With SevenNet-l3i5 (machine-learned potential), we obtain for Cs2N3I (P4/mbm) (remark: without LO-TO splitting) a highest optical phonon frequency at Γ of 2153 cm⁻¹.
With RPA@r²SCAN, we obtain for HfAuIn (F-43m) a formation energy from the elements of -0.41 eV atom⁻¹.
Calculations on KAsF4 (C2) (-0.75% biaxial strain in the (001) plane) with r²SCAN (remark: doubtful: two programs disagree under PBEsol) yield a unit cell dimension a of 7.777 angstrom and a minimum first-shell coordination distance d_min of As of 1.762 angstrom.
Calculations on MgGa5 (R32) with HSE06 yield a density of electronic states g(E) within roughly 0.2 eV on either side of the Fermi level of 0.343 states/eV per atom.